Computed values

We ran PBEsol on the band of the symmetric C-H stretch of CH2 bonded to C and N (2 modes per cell) at the reacting site before the step O-H* + O-SiH2(NEt2)* → (O)2SiH2* + HNEt2 (earlier: SiH2(NEt2)2 binds at O-H and loses NEt2 as HNEt2) on amorphous InGaZnO4 with 6.9 OH per nm² (1.2 nm² cell) (remark: such values missed their lab check in r2SCAN+rVV10; one small patch, and a learned potential made the glass) and found that its harmonic freq. (intensity-weighted avg.) is 2916 1/cm.
We ran rev-vdW-DF2 on the band of the antisymmetric C-H stretch of CH3 bonded to C (the higher in wavenumber of 2 such; one mode per cell) at the reacting site after the step ZnEt2 → ZnEt* + Et* on Ru(0001), with a quarter layer of O in hcp hollows (2×2) (1.0 nm² cell) (remark: such values missed their lab check in r2SCAN+rVV10; the product may have lower forms) and found that its harmonic vibrational wavenumber ν̃ is 3033 1/cm.